Simulation summary

formula; system; functional; remark; result
a-InGaZnO4 at a low density of 4.75 g/cm³; O atom (bonded to 3 In and 1 Zn at 2.08 to 2.27 Å), defect-free, quenched sample 3; r2SCAN; "such values missed their lab check; a learned potential made the glass"; "¹⁷O quadrupole coupling constant (C_Q) 1.86 MHz; EFG asymmetry parameter η 0.74"
amorphous indium zinc oxide with an atomic In:Zn ratio of 1:3; "O atom (bonded to 4 Zn; 3.78 Å from the defect) at an O vacancy holding one H (charge -1; as H on metal; the missing O was bonded to 1 In and 3 Zn; nearest metals In at 1.4 Å, Zn at 1.8 Å, Zn at 2.1 Å, Zn at 2.7 Å and Zn at 3.3 Å)"; LAK on r2SCAN geometries; "such values missed their lab check; a learned potential made the glass; it may ionize in a larger cell; metals trap two of the electrons, and in HSE06 such forms are almost never as stable as charge +1"; ¹⁷O quadrupole coupling constant (C_Q) 3.16 MHz
amorphous In-Ga-Zn-O (In:Ga:Zn = 2:1:1); O atom (bonded to 3 In and 1 Ga at 1.92 to 2.28 Å), defect-free, quenched sample 2; LAK on r2SCAN geometries; "such values missed their lab check; a learned potential made the glass"; ¹⁷O quadrupole coupling constant (C_Q) -1.57 MHz
amorphous In-Ga-Zn-O (In:Ga:Zn = 1:3:2); "O atom (bonded to 2 Ga and 1 Zn; 3.08 Å from the defect) at interstitial H (charge -1; as H on metal; nearest metals Ga at 1.6 Å, Ga at 2.4 Å, Zn at 2.4 Å, Ga at 2.8 Å and Zn at 2.9 Å)"; r2SCAN; "such values missed their lab check; a learned potential made the glass; usually not the lowest form at this charge; includes a lasting rearrangement of the glass; the sign means little, as η is near 1"; "¹⁷O quadrupole coupling constant (C_Q) -4.29 MHz; EFG asymmetry parameter η 0.98"
amorphous In-Ga-Zn-O (In:Ga:Zn = 3:1:2); "O atom (bonded to 3 In and 1 Zn; 3.07 Å from the defect) (the 3rd highest in coupling of 3 such) at interstitial H (charge -1; as a hydroxyl; nearest metals Zn at 2.3 Å, Zn at 2.5 Å, In at 2.6 Å, In at 2.6 Å and In at 2.9 Å)"; LAK on r2SCAN geometries; "such values missed their lab check; a learned potential made the glass; it may ionize in a larger cell; metals trap two of the electrons, and in HSE06 such forms are almost never as stable as charge +1"; ¹⁷O quadrupole coupling constant (C_Q) -2.10 MHz
amorphous In-Zn oxide (In:Zn = 1:2); "O atom (neighbours Zn at 1.98 Å (which has 4 O), In at 2.06 Å (5 O), In at 2.10 Å (5 O); 2.53 Å from the defect) at an O vacancy (charge 0; the missing O was bonded to 2 In and 2 Zn; nearest metals In at 2.0 Å, Zn at 2.0 Å, Zn at 2.1 Å, In at 2.4 Å and Zn at 3.4 Å)"; LAK on r2SCAN geometries; "such values missed their lab check; a learned potential made the glass; it may ionize in a larger cell"; "¹⁷O quadrupole coupling constant (C_Q) 5.22 MHz; EFG asymmetry parameter η 0.64"